Calculated properties

According to r²SCAN+rVV10, Ti4ScTe8 (R-3m, no. 166) has a magnetic moment per atom of 0.00 Bohr magnetons per atom.
According to r²SCAN, Sc2UCa3P6 (C2/m, no. 12) has a mean atomic volume of 22.0 Å³/atom.